Relaxed structures from a DFT study of these cases:
- C on Si's site with added H near the interface of SiO2 on the polar faces of 4H-SiC
- C on Si's site near the interface of SiO2 on the polar faces of 4H-SiC

They can include metastable forms and reference structures, such as a clean host or a free molecule. Learned potentials proposed many of the starting structures, and made any amorphous part.

A periodic cell (C92H9O63Si119, charge -1), relaxed in r2SCAN:
283
Lattice="11.0972 0 0 -0.4268 11.089 0 -0.8096 0.6209 25.9901" pbc="T T T"
C 4.067 4.659 0.523
C 4.936 1.638 0.647
C 8.326 9.221 0.624
C 10.882 0.153 0.745
C 7.965 1.082 0.743
C 3.221 7.626 0.656
C 1.897 2.41 0.762
C 10.016 3.064 0.805
C 7.023 3.867 0.78
C 0.915 5.341 0.759
C 6.348 6.837 0.817
C 0.181 8.293 0.805
C 5.33 9.823 0.788
C 2.325 10.563 0.753
C 9.037 6.086 0.971
H 8.032 8.241 1.008
Si 3.638 2.921 1.232
Si 2.747 5.863 1.182
Si 5.805 5.143 1.346
Si 1.912 8.813 1.345
Si 10.004 9.544 1.349
Si 7.048 10.382 1.257
Si 1.476 0.684 1.369
Si 6.592 2.181 1.359
Si 0.598 3.596 1.389
Si 8.702 4.309 1.431
Si 4.974 8.071 1.353
Si 4.045 11.04 1.355
Si 9.645 1.381 1.492
Si 10.793 6.614 1.474
C 7.704 6.618 1.661
C 2.746 5.842 3.135
C 7.862 7.272 3.116
C 6.593 2.143 3.247
C 3.621 2.891 3.166
C 5.701 5.086 3.23
C 4.89 8.064 3.225
C 1.91 8.801 3.233
C 10.008 9.523 3.236
C 7.039 10.316 3.178
C 4.037 11.03 3.238
C 1.474 0.667 3.255
C 9.609 1.379 3.331
C 0.624 3.608 3.27
C 8.744 4.316 3.292
C -0.224 6.569 3.312
Si 3.188 1.173 3.849
Si 2.345 4.122 3.821
Si 7.434 5.582 3.771
Si 4.45 6.328 3.826
Si 1.492 7.068 3.85
Si 9.548 7.796 3.832
Si 6.623 8.547 3.779
Si 6.176 0.418 3.854
Si 0.214 1.892 3.915
Si 8.302 2.616 3.9
Si 5.305 3.377 3.853
Si 10.44 4.832 3.897
Si 3.617 9.299 3.856
Si 0.62 10.021 3.866
Si 8.731 10.741 3.88
C 2.346 4.117 5.739
C 7.442 5.573 5.732
C 4.454 6.334 5.734
C 9.568 7.796 5.739
C 6.605 8.544 5.705
C 6.172 0.401 5.753
C 3.185 1.163 5.759
C 0.203 1.889 5.795
C 8.297 2.612 5.782
C 5.312 3.363 5.755
C 10.443 4.838 5.777
C 1.494 7.067 5.75
C 3.611 9.295 5.756
C 0.621 10.02 5.768
C 8.728 10.745 5.77
Si 7.861 7.299 6.341
Si 1.482 0.658 6.396
Si 9.581 1.383 6.382
Si 6.587 2.122 6.378
Si 3.614 2.883 6.386
Si 0.64 3.621 6.379
Si 8.719 4.353 6.364
Si 5.741 5.1 6.35
Si 2.765 5.838 6.379
Si -0.224 6.573 6.353
Si 4.895 8.057 6.352
Si 1.91 8.79 6.381
Si 10.005 9.516 6.379
Si 7.021 10.257 6.375
Si 4.04 11.015 6.383
C 5.727 5.103 8.247
C -0.215 6.578 8.241
C 7.863 7.323 8.232
C 1.481 0.663 8.293
C 9.58 1.382 8.261
C 6.582 2.117 8.266
C 3.613 2.878 8.291
C 0.645 3.621 8.263
C 8.733 4.348 8.254
C 2.76 5.836 8.283
C 4.892 8.059 8.26
C 1.909 8.792 8.279
C 10.012 9.525 8.275
C 7.017 10.269 8.279
C 4.037 11.014 8.288
Si 10.039 3.1 8.85
Si 6.994 3.852 8.838
Si 9.162 6.107 8.823
Si 7.876 0.907 8.911
Si 4.884 1.645 8.939
Si 1.91 2.395 8.924
Si 4.035 4.603 8.916
Si 1.052 5.343 8.906
Si 6.167 6.824 8.883
Si 3.193 7.561 8.911
Si 0.199 8.294 8.896
Si 8.298 9.035 8.895
Si 5.312 9.777 8.915
Si 2.334 10.517 8.914
Si -0.663 11.256 8.903
C 10.052 3.09 10.717
C 6.986 3.844 10.694
C 9.163 6.116 10.679
C 7.88 0.916 10.829
C 1.908 2.405 10.836
C 4.038 4.605 10.83
C 1.051 5.34 10.823
C 6.168 6.826 10.789
C 3.195 7.565 10.825
C 0.195 8.292 10.794
C 8.297 9.041 10.8
C 5.312 9.78 10.828
C 2.329 10.52 10.808
C -0.666 11.268 10.802
C 4.881 1.646 10.874
Si 8.733 4.351 11.107
Si 1.474 0.67 11.413
Si 5.772 5.089 11.393
Si -0.257 6.559 11.401
Si 7.883 7.296 11.392
Si 1.898 8.795 11.421
Si 10.014 9.538 11.4
Si 7.022 10.275 11.443
Si 9.589 1.42 11.453
Si 6.607 2.16 11.453
Si 3.602 2.898 11.504
Si 0.605 3.619 11.459
Si 2.765 5.841 11.457
Si 4.904 8.057 11.465
Si 4.024 10.994 11.481
C 8.74 4.338 12.834
C 1.478 0.674 13.274
C 5.816 5.079 13.278
C -0.284 6.533 13.309
C 7.901 7.27 13.296
C 1.879 8.795 13.301
C 10.017 9.556 13.274
C 7.022 10.278 13.338
C 9.586 1.45 13.438
C 6.621 2.175 13.392
C 0.567 3.625 13.419
C 2.784 5.857 13.369
C 4.92 8.054 13.415
C 4.022 10.979 13.408
C 3.584 2.919 13.474
Si 7.637 5.436 13.808
Si 8.357 2.877 13.89
Si 10.196 4.792 13.861
Si 4.555 6.298 13.93
Si 1.422 7.072 13.905
Si 9.596 7.814 13.86
Si 0.618 10.043 13.894
Si 8.731 10.776 13.938
Si 6.171 0.428 13.973
Si 3.165 1.144 13.97
Si 0.227 1.873 13.997
Si 5.35 3.412 13.971
Si 6.663 8.526 13.975
Si 3.558 9.216 14.038
Si 2.248 4.195 14.053
C 8.72 4.405 15.159
H 1.263 7.147 15.353
O 9.538 7.949 15.494
O 0.669 10.212 15.544
O 6.059 0.442 15.592
O 2.959 1.022 15.604
O 5.515 3.627 15.606
O 4.791 6.166 15.563
O 6.989 8.568 15.613
O 8.737 10.523 15.574
O 0.432 1.663 15.661
O 1.995 4.485 15.675
O 3.329 8.95 15.66
Si 8.489 9.014 16.145
Si 1.53 0.546 16.23
H 8.7 4.448 16.246
Si 5.189 4.917 16.53
H 10.401 1.781 17.072
Si 2.403 5.14 17.11
O 2.455 6.757 17.106
Si 3.086 8.256 17.12
Si 6.215 0.776 17.151
O 7.444 1.813 17.315
O 3.884 4.571 17.42
O 4.876 1.497 17.735
O 6.279 5.295 17.658
O 8.76 8.974 17.714
O 4.55 8.197 17.791
O 1.217 11.51 17.832
O 10.017 1.563 17.934
O 6.068 10.438 17.885
O 2.094 9.113 18.073
O 1.503 4.604 18.343
Si 8.61 2.18 18.378
O 8.729 3.802 18.526
Si 5.577 9.09 18.649
O 8.956 6.503 18.715
Si 1.474 10.332 18.947
Si 8.397 8.01 18.957
Si 4.554 2.244 19.145
O 6.784 8.094 19.058
O 2.996 2.641 19.308
Si 5.889 5.059 19.257
O 5.498 3.504 19.42
Si 8.711 5.098 19.502
Si 1.88 3.742 19.682
H 4.836 5.954 19.723
O 0.066 10.014 19.66
O 8.171 1.472 19.763
O 4.839 9.563 19.991
O 7.231 5.255 20.142
O 0.527 3.025 20.213
O 2.5 10.694 20.166
O 4.977 1.173 20.267
O 9.053 8.603 20.295
O 9.803 4.89 20.667
Si 4.051 10.787 20.671
Si -0.999 9.707 20.842
O 2.412 4.708 20.899
Si 8.666 1.188 21.271
Si -0.512 3.623 21.323
O 9.256 11.012 21.296
O 9.516 2.496 21.728
O 0.97 6.703 21.818
O -0.226 9.059 22.107
O 7.331 0.963 22.17
Si 1.641 5.28 22.224
O 4.493 10.713 22.221
O 0.417 4.22 22.528
Si 0.167 7.676 22.837
Si 5.608 11.575 23.049
O 9.889 6.926 23.314
O 2.564 5.564 23.52
O 5.229 1.646 23.795
O 1.185 7.936 24.075
O 4.099 3.743 24.238
O 8.759 4.558 24.162
O 9.787 2.126 24.32
O 6.725 8.32 24.27
O 2.409 10.118 24.341
O 8.716 10.49 24.25
O 6.148 10.704 24.269
O 0.021 11.298 24.315
O 2.65 1.59 24.359
O 5.124 6.028 24.362
O 4.023 8.206 24.403
Si 3.707 5.227 24.646
Si 9.467 5.994 24.573
Si 4.087 2.241 24.753
Si 2.496 8.569 24.809
Si 7.342 9.767 24.798
Si 10.079 0.615 24.866
Si 5.446 7.533 24.918
Si 1.52 11.33 24.902
Si 8.793 3.184 25.072
O 7.462 2.166 25.329
O -0.183 5.752 25.32
O 8.42 6.862 25.49
H 1.002 3.041 25.657
H 6.241 4.458 25.678
H -0.649 8.848 25.7
H 4.488 10.441 25.686

A periodic cell (C92H9O63Si119, charge -1), relaxed in r2SCAN:
283
Lattice="11.0972 0 0 -0.4268 11.089 0 -0.8096 0.6209 25.9901" pbc="T T T"
C 4.131 4.655 0.516
C 4.934 1.636 0.649
C 3.169 7.628 0.637
C 7.955 1.032 0.733
C 1.077 5.263 0.72
C 9.406 5.841 0.736
C 10.832 0.031 0.778
C 1.905 2.356 0.755
C 10.056 2.951 0.778
C 7.066 3.885 0.778
C 6.242 6.981 0.819
C 0.176 8.245 0.803
C 8.148 8.929 0.821
C 5.276 9.837 0.796
C 2.31 10.547 0.756
H 8.359 6.817 1.134
Si 3.643 2.906 1.232
Si 2.803 5.846 1.164
Si 6.605 2.182 1.341
Si 8.801 4.27 1.345
Si 5.818 5.174 1.308
Si 1.876 8.802 1.335
Si 7.001 10.331 1.292
Si 1.446 0.634 1.374
Si 0.622 3.559 1.363
Si -0.176 6.512 1.403
Si 4.862 8.111 1.358
Si 9.931 9.412 1.389
Si 4.015 11.053 1.365
Si 9.637 1.307 1.489
C 7.565 7.597 1.482
C 2.752 5.846 3.123
C 7.781 7.399 3.081
C 6.584 2.161 3.231
C 3.616 2.905 3.161
C 0.618 3.603 3.249
C 8.737 4.354 3.232
C 5.723 5.121 3.194
C 4.84 8.096 3.236
C 1.884 8.807 3.227
C 7.002 10.339 3.207
C 4.014 11.048 3.246
C 1.455 0.664 3.256
C 9.59 1.377 3.327
C -0.23 6.563 3.266
C 9.981 9.517 3.261
Si 3.168 1.187 3.848
Si 5.308 3.4 3.829
Si 2.334 4.131 3.806
Si 7.442 5.632 3.766
Si 4.44 6.355 3.813
Si 1.48 7.071 3.83
Si 9.533 7.791 3.805
Si 6.556 8.597 3.819
Si 6.151 0.447 3.86
Si 0.197 1.894 3.904
Si 8.293 2.642 3.866
Si 10.437 4.842 3.856
Si 3.577 9.319 3.864
Si 0.596 10.02 3.867
Si 8.703 10.749 3.89
C 5.304 3.391 5.736
C 2.333 4.132 5.726
C 10.435 4.85 5.749
C 7.439 5.621 5.694
C 4.442 6.353 5.723
C 1.479 7.079 5.736
C 9.553 7.803 5.722
C 6.569 8.579 5.732
C 6.151 0.43 5.756
C 3.168 1.182 5.756
C 0.188 1.901 5.785
C 8.285 2.64 5.756
C 3.586 9.316 5.762
C 0.604 10.032 5.768
C 8.707 10.76 5.775
Si 8.717 4.376 6.338
Si 5.728 5.126 6.33
Si -0.238 6.582 6.338
Si 7.846 7.339 6.336
Si 1.466 0.672 6.391
Si 9.565 1.402 6.37
Si 6.575 2.15 6.365
Si 3.603 2.903 6.373
Si 0.628 3.634 6.363
Si 2.75 5.852 6.366
Si 4.869 8.078 6.36
Si 1.889 8.803 6.379
Si 9.989 9.527 6.37
Si 6.997 10.286 6.385
Si 4.02 11.036 6.384
C 0.633 3.636 8.249
C 8.719 4.369 8.231
C 5.722 5.122 8.228
C -0.227 6.591 8.229
C 7.85 7.341 8.225
C 1.467 0.677 8.287
C 9.566 1.399 8.25
C 6.572 2.137 8.255
C 3.604 2.895 8.28
C 2.748 5.851 8.272
C 4.873 8.073 8.263
C 1.894 8.804 8.276
C 9.998 9.538 8.268
C 7.002 10.289 8.284
C 4.022 11.03 8.286
Si 10.027 3.116 8.836
Si 6.985 3.869 8.825
Si 9.15 6.123 8.812
Si 7.864 0.927 8.907
Si 4.873 1.661 8.931
Si 1.899 2.409 8.914
Si 4.027 4.619 8.902
Si 1.04 5.356 8.895
Si 6.154 6.841 8.876
Si 3.177 7.574 8.908
Si 0.184 8.307 8.889
Si 8.284 9.053 8.891
Si 5.297 9.793 8.915
Si 2.32 10.53 8.91
Si -0.676 11.271 8.895
C 10.042 3.103 10.705
C 6.977 3.857 10.683
C 9.153 6.127 10.668
C 7.87 0.93 10.823
C 1.899 2.416 10.827
C 4.03 4.618 10.818
C 1.042 5.351 10.814
C 6.157 6.838 10.78
C 3.183 7.575 10.821
C 0.184 8.302 10.787
C 8.287 9.052 10.793
C 5.3 9.792 10.826
C 2.318 10.531 10.804
C -0.677 11.28 10.795
C 4.872 1.658 10.866
Si 8.724 4.363 11.099
Si 1.463 0.682 11.407
Si 9.579 1.433 11.447
Si 6.598 2.172 11.445
Si 5.763 5.1 11.384
Si 2.756 5.85 11.45
Si -0.267 6.568 11.391
Si 7.873 7.306 11.383
Si 1.887 8.806 11.417
Si 10.005 9.549 11.393
Si 7.013 10.286 11.437
Si 3.593 2.909 11.494
Si 0.595 3.629 11.45
Si 4.893 8.067 11.46
Si 4.014 11.005 11.477
C 8.732 4.345 12.826
C 1.47 0.683 13.27
C 5.808 5.086 13.27
C -0.292 6.539 13.299
C 7.894 7.277 13.284
C 1.872 8.802 13.298
C 10.01 9.565 13.268
C 7.015 10.285 13.331
C 9.578 1.458 13.435
C 6.614 2.183 13.383
C 0.558 3.632 13.414
C 2.776 5.864 13.362
C 4.913 8.06 13.409
C 4.015 10.987 13.406
C 3.576 2.927 13.464
Si 7.629 5.444 13.799
Si 9.59 7.82 13.848
Si 8.349 2.885 13.883
Si 10.188 4.799 13.854
Si 4.549 6.303 13.925
Si 1.413 7.078 13.899
Si 0.612 10.051 13.89
Si 8.723 10.782 13.934
Si 6.166 0.434 13.966
Si 3.157 1.153 13.965
Si 0.22 1.879 13.999
Si 5.342 3.418 13.962
Si 2.242 4.2 14.046
Si 6.656 8.532 13.966
Si 3.551 9.221 14.036
C 8.711 4.413 15.152
H 1.253 7.148 15.347
O 9.534 7.949 15.481
O 0.669 10.217 15.54
O 6.072 0.442 15.586
O 2.955 1.034 15.599
O 5.51 3.626 15.597
O 4.792 6.167 15.557
O 6.984 8.566 15.602
O 8.73 10.522 15.57
O 0.426 1.662 15.665
O 1.997 4.481 15.668
O 3.327 8.947 15.658
Si 8.483 9.009 16.136
Si 1.532 0.548 16.231
H 8.691 4.452 16.238
Si 5.192 4.917 16.523
H 10.393 1.735 17.109
Si 2.405 5.132 17.105
O 2.444 6.75 17.1
Si 3.086 8.245 17.117
Si 6.233 0.736 17.152
O 7.452 1.776 17.347
O 3.888 4.574 17.416
O 6.288 5.279 17.651
O 8.76 8.949 17.703
O 4.889 1.427 17.753
O 4.552 8.169 17.784
O 1.234 11.501 17.832
O 6.099 10.388 17.858
O 10.016 1.502 17.97
O 2.105 9.106 18.077
O 1.515 4.578 18.337
Si 8.614 2.135 18.416
O 8.743 3.759 18.534
Si 5.591 9.054 18.636
O 8.967 6.473 18.71
Si 8.404 7.98 18.944
O 6.79 8.051 19.046
Si 1.495 10.328 18.954
Si 4.571 2.199 19.148
Si 5.901 5.027 19.248
O 3.008 2.587 19.267
O 5.508 3.47 19.393
Si 8.724 5.066 19.498
Si 1.907 3.694 19.657
H 4.849 5.919 19.724
O 0.079 10.02 19.659
O 8.175 1.435 19.809
O 4.863 9.55 19.973
O 7.243 5.218 20.135
O 0.55 2.994 20.196
O 2.527 10.67 20.178
O 4.988 1.159 20.304
O 9.06 8.593 20.272
O 9.825 4.861 20.654
Si 4.083 10.759 20.688
Si -0.984 9.681 20.833
O 2.486 4.629 20.875
Si 8.692 1.155 21.316
Si -0.483 3.6 21.308
O 9.278 10.973 21.341
O 9.556 2.469 21.732
O 1.133 6.692 21.733
O -0.198 8.992 22.066
O 7.377 0.917 22.248
Si 1.717 5.241 22.178
O 4.563 10.644 22.229
O 0.467 4.214 22.49
Si 0.255 7.607 22.749
Si 5.651 11.491 23.113
O 10.054 6.72 23.163
O 2.604 5.507 23.501
O 5.216 1.532 23.848
O 1.2 7.901 24.031
O 8.93 4.389 24.088
O 4.143 3.693 24.23
O 9.75 1.936 24.306
O 3.981 8.17 24.341
O 6.711 8.204 24.302
O 2.41 10.109 24.335
O 6.181 10.613 24.343
O 0.001 11.182 24.34
O 2.621 1.573 24.367
O 5.129 5.998 24.392
O 8.703 10.285 24.434
Si 9.666 5.824 24.456
Si 3.729 5.175 24.636
Si 4.078 2.195 24.761
Si 2.474 8.556 24.789
Si 5.374 7.519 24.919
Si 7.298 9.6 24.932
Si 1.503 11.302 24.907
Si 9.633 11.553 24.921
Si 8.83 3.063 25.049
O 7.439 2.128 25.32
O -0.016 5.635 25.276
O 8.604 6.711 25.287
H 1.01 2.993 25.65
H 6.275 4.498 25.674
H -0.666 8.827 25.698
H 4.44 10.463 25.694

A periodic cell (C92H9O63Si119, net moment 1 μB), relaxed in r2SCAN:
283
Lattice="11.0972 0 0 -0.4268 11.089 0 -0.8096 0.6209 25.9901" pbc="T T T"
C 4.064 4.667 0.516
C 4.939 1.64 0.643
C 8.341 9.267 0.598
C 10.888 0.168 0.738
C 7.966 1.095 0.737
C 3.221 7.627 0.655
C 2.328 10.565 0.748
C 1.899 2.417 0.755
C 10.013 3.083 0.796
C 7.025 3.883 0.797
C 0.911 5.345 0.754
C 6.374 6.828 0.824
C 0.181 8.298 0.795
C 5.336 9.819 0.779
C 9.022 6.107 0.976
H 8.047 8.278 0.978
Si 3.638 2.914 1.232
Si 2.739 5.871 1.184
Si 7.048 10.394 1.25
Si 5.751 5.116 1.329
Si 1.914 8.817 1.342
Si 10.014 9.561 1.341
Si 1.482 0.688 1.367
Si 6.592 2.182 1.36
Si 0.603 3.601 1.389
Si 8.713 4.289 1.446
Si 4.967 8.076 1.355
Si 4.046 11.038 1.351
Si 9.646 1.387 1.488
Si -0.296 6.622 1.473
C 7.763 6.816 1.573
C 2.748 5.836 3.133
C 7.857 7.221 3.083
C 6.595 2.133 3.245
C 3.621 2.888 3.163
C 5.719 5.082 3.219
C 4.885 8.057 3.222
C 1.908 8.797 3.228
C 10 9.513 3.228
C 7.043 10.301 3.172
C 4.039 11.024 3.233
C 1.474 0.663 3.25
C 9.609 1.377 3.325
C 0.622 3.603 3.266
C 8.732 4.318 3.301
C -0.219 6.562 3.306
Si 2.343 4.116 3.825
Si 4.449 6.324 3.829
Si 9.561 7.783 3.831
Si 6.611 8.537 3.775
Si 6.174 0.407 3.858
Si 3.188 1.166 3.852
Si 0.215 1.886 3.918
Si 8.3 2.602 3.907
Si 5.305 3.363 3.856
Si 10.445 4.828 3.903
Si 7.428 5.549 3.868
Si 1.498 7.066 3.855
Si 3.612 9.297 3.859
Si 0.619 10.016 3.868
Si 8.732 10.738 3.882
C 2.345 4.112 5.737
C 4.454 6.328 5.73
C 1.493 7.063 5.748
C 9.567 7.791 5.732
C 6.608 8.538 5.696
C 6.173 0.397 5.751
C 3.186 1.158 5.757
C 0.203 1.885 5.793
C 8.298 2.609 5.782
C 5.313 3.36 5.753
C 10.444 4.834 5.777
C 7.441 5.576 5.754
C 3.612 9.29 5.754
C 0.621 10.016 5.765
C 8.729 10.743 5.766
Si 1.483 0.654 6.401
Si 9.583 1.378 6.388
Si 6.587 2.117 6.385
Si 3.613 2.877 6.391
Si 0.642 3.615 6.385
Si 8.729 4.342 6.379
Si 5.728 5.094 6.367
Si 2.762 5.832 6.385
Si -0.222 6.569 6.36
Si 7.865 7.309 6.357
Si 4.894 8.052 6.356
Si 1.91 8.787 6.386
Si 10.007 9.515 6.382
Si 7.022 10.255 6.378
Si 4.04 11.011 6.389
C 5.727 5.1 8.249
C -0.215 6.575 8.24
C 7.864 7.321 8.235
C 1.481 0.659 8.291
C 9.58 1.378 8.26
C 6.582 2.113 8.266
C 3.614 2.874 8.29
C 0.645 3.618 8.263
C 8.732 4.345 8.255
C 2.76 5.832 8.282
C 4.893 8.055 8.257
C 1.909 8.788 8.277
C 10.012 9.521 8.272
C 7.018 10.264 8.276
C 4.037 11.01 8.286
Si 6.994 3.846 8.844
Si 9.163 6.104 8.83
Si 7.876 0.903 8.916
Si 4.884 1.641 8.944
Si 1.911 2.391 8.929
Si 10.041 3.095 8.856
Si 4.034 4.598 8.923
Si 1.052 5.34 8.911
Si 6.166 6.821 8.89
Si 3.193 7.558 8.915
Si 0.199 8.292 8.9
Si 8.299 9.034 8.902
Si 5.313 9.774 8.919
Si 2.334 10.513 8.918
Si -0.662 11.252 8.908
C 10.052 3.087 10.718
C 6.986 3.841 10.695
C 9.163 6.113 10.68
C 7.879 0.913 10.828
C 1.908 2.402 10.836
C 4.038 4.602 10.831
C 1.051 5.338 10.823
C 6.168 6.823 10.789
C 3.196 7.562 10.823
C 0.195 8.289 10.793
C 8.298 9.038 10.8
C 5.312 9.777 10.827
C 2.329 10.517 10.807
C -0.666 11.265 10.801
C 4.881 1.643 10.873
Si 8.733 4.348 11.112
Si 1.474 0.667 11.416
Si 5.772 5.086 11.398
Si -0.257 6.556 11.406
Si 7.883 7.293 11.398
Si 1.898 8.793 11.425
Si 10.015 9.535 11.404
Si 7.022 10.272 11.448
Si 9.588 1.417 11.457
Si 6.607 2.156 11.458
Si 3.602 2.894 11.508
Si 0.605 3.616 11.463
Si 2.765 5.838 11.461
Si 4.904 8.054 11.47
Si 4.024 10.991 11.485
C 8.74 4.335 12.837
C 1.478 0.672 13.273
C 5.816 5.077 13.279
C -0.284 6.531 13.31
C 7.901 7.267 13.297
C 1.879 8.792 13.301
C 10.017 9.553 13.275
C 7.022 10.275 13.338
C 9.586 1.448 13.437
C 6.621 2.172 13.392
C 0.567 3.623 13.418
C 2.784 5.855 13.369
C 4.921 8.051 13.415
C 4.022 10.976 13.408
C 3.584 2.916 13.474
Si 7.637 5.434 13.812
Si 8.357 2.875 13.893
Si 10.197 4.789 13.865
Si 4.555 6.296 13.933
Si 1.422 7.069 13.908
Si 9.596 7.812 13.864
Si 0.618 10.04 13.896
Si 8.731 10.774 13.94
Si 6.17 0.425 13.976
Si 3.165 1.141 13.972
Si 0.227 1.87 13.998
Si 5.35 3.409 13.974
Si 6.663 8.524 13.979
Si 3.558 9.213 14.04
Si 2.248 4.192 14.056
C 8.721 4.403 15.162
H 1.263 7.145 15.356
O 9.538 7.948 15.497
O 0.668 10.21 15.544
O 6.056 0.441 15.593
O 2.958 1.02 15.604
O 5.515 3.626 15.606
O 4.792 6.164 15.564
O 6.99 8.568 15.614
O 8.737 10.523 15.574
O 0.432 1.662 15.659
O 1.994 4.483 15.675
O 3.329 8.947 15.659
Si 8.489 9.014 16.148
Si 1.529 0.545 16.23
H 8.701 4.446 16.248
Si 5.189 4.916 16.532
H 10.403 1.782 17.07
Si 2.403 5.139 17.111
O 2.455 6.755 17.106
Si 3.085 8.254 17.121
Si 6.214 0.779 17.152
O 7.443 1.817 17.309
O 3.883 4.568 17.421
O 4.875 1.502 17.735
O 6.279 5.294 17.659
O 8.761 8.978 17.717
O 4.55 8.199 17.793
O 1.213 11.511 17.832
O 10.017 1.565 17.931
O 6.066 10.442 17.889
O 2.091 9.113 18.071
O 1.501 4.603 18.343
Si 8.61 2.187 18.369
O 8.733 3.807 18.522
Si 5.578 9.091 18.649
O 8.959 6.507 18.715
Si 1.471 10.332 18.943
Si 8.397 8.012 18.959
Si 4.555 2.248 19.145
O 6.784 8.097 19.059
O 2.997 2.644 19.318
Si 5.89 5.062 19.258
O 5.498 3.507 19.426
Si 8.711 5.102 19.499
Si 1.878 3.743 19.681
H 4.837 5.958 19.724
O 0.066 10.012 19.662
O 8.169 1.481 19.757
O 4.84 9.562 19.995
O 7.233 5.258 20.143
O 0.528 3.026 20.22
O 2.496 10.695 20.163
O 4.979 1.174 20.266
O 9.051 8.603 20.3
O 9.801 4.893 20.669
Si 4.046 10.788 20.661
Si -1.003 9.712 20.838
O 2.402 4.717 20.9
Si 8.666 1.194 21.26
Si -0.517 3.625 21.32
O 9.253 11.017 21.294
O 9.514 2.498 21.735
O 0.95 6.709 21.828
O -0.235 9.073 22.117
O 7.331 0.969 22.164
Si 1.627 5.285 22.218
O 4.48 10.72 22.219
O 0.408 4.225 22.535
Si 0.154 7.69 22.84
Si 5.602 11.584 23.026
O 9.87 6.955 23.34
O 2.557 5.577 23.517
O 5.236 1.656 23.791
O 8.76 4.553 24.139
O 1.182 7.942 24.081
O 4.093 3.747 24.241
O 8.721 10.508 24.232
O 9.799 2.138 24.324
O 6.741 8.328 24.285
O 2.423 10.119 24.343
O 6.138 10.709 24.253
O 0.028 11.296 24.312
O 2.652 1.592 24.358
O 5.133 6.023 24.362
O 4.035 8.206 24.426
Si 3.704 5.234 24.623
Si 9.458 5.986 24.567
Si 4.09 2.241 24.743
Si 2.496 8.569 24.804
Si 7.345 9.794 24.773
Si 10.088 0.623 24.854
Si 5.46 7.528 24.906
Si 1.527 11.329 24.893
Si 8.791 3.189 25.054
O 7.459 2.179 25.325
O -0.195 5.759 25.32
O 8.363 6.785 25.506
H 1.005 3.044 25.65
H 6.257 4.49 25.694
H -0.643 8.853 25.69
H 4.49 10.438 25.677
